Computed values

Calculations on a single Cu adatom at an Zn-substituted A-type step of Cu(111), with every second edge atom replaced by Zn with RPBE (remark: the same calculation in r2SCAN+rVV10 missed its lab check on barriers; the added element's arrangement is assumed) yield an E_a for hopping on the upper terrace of 0.052 eV, an E_d for hopping along the lower side of the step edge of 0.294 eV, a step-down diffusion barrier via the hopping mechanism, relative to the upper-edge site of 0.445 eV, an ESB for a descending hop (descent transition state relative to terrace transition state) of 0.359 eV, a step-descent barrier by exchange, from the upper step edge of 0.253 eV and a Schwoebel barrier for exchange at the step edge (descent saddle less terrace saddle) of 0.167 eV.